Simulation summary

Crystal  Symmetry  Method  Formation enthalpy [eV per atom]
Pb3Ru3O10  Imm2  DFT-r2SCAN  -1.25